Computed values

* GaIrTiCa [F-43m]: HSE06 computed Eg^dir 2.057 eV, hole eff. mass (directional harmonic avg.) 0.849 m_e
* Al2In2Cu4S6TeSe [P1], at 1.5 GPa: PBEsol computed Eg^dir 0.628 eV
* Mg2Ti2Ir2InAl [P-4m2], +1% biaxial strain in the (001) plane: GW (G0W0@PBEsol) computed Eg^dir 1.361 eV, optical transition energy (median) 2.942 eV
* Zn6MgSe5Te2 [R3m]: r2SCAN computed Eg^dir 0.790 eV
* SrO2 (strontium dioxide) [Pnma], +1.5% equibiaxial strain in (010): DD-r2SCANH computed Eg^dir 6.693 eV
* CClN [I4mm], at 6 GPa: r2SCAN+rVV10 computed Eg^dir 4.379 eV
* Sn4Ti2SrBaO12 [I4mm], +1% equibiaxial strain in (001): GW (G0W0@HSE06) computed Eg^dir 3.542 eV
* Pb2Zn2S3Te [Amm2], at 3 GPa: HSE06 computed Eg^dir 1.578 eV
* Rb2SiH6 [Fm-3m], -1% equibiaxial strain in (111): r2SCAN0 computed Eg^dir 4.614 eV, elastic strain energy 0.457 meV per atom, ⟨σ∥⟩ (tension positive) -0.410 GPa
* S2As2O9 [P21/c], at 1 GPa: optB88-vdW computed Eg^dir 4.305 eV
* SiCl4 (silicon(IV) chloride) [I-43m], at 0.5 GPa: PBEsol+D3(BJ) computed Eg^dir 6.223 eV
* SnMgCl6 [P312]: PBEsol computed Eg^dir 1.790 eV
* ordered Ge1.5Si1.5C [Pmm2], under uniaxial strain of -1.2% in the [001] direction: HSE06 computed Eg^dir 0.507 eV
* Tl4AsP3S8Se8 [C2]: HSE06 computed Eg^dir 1.803 eV, hole eff. mass (directional harmonic avg.) 0.665 m_e
* Mg2Hg4SSe5 [P3m1], -1% biaxial strain in the (0001) plane: ωB97X computed Eg^dir 4.487 eV
* C22H19NOSe [P1]: HISS computed Eg^dir 3.521 eV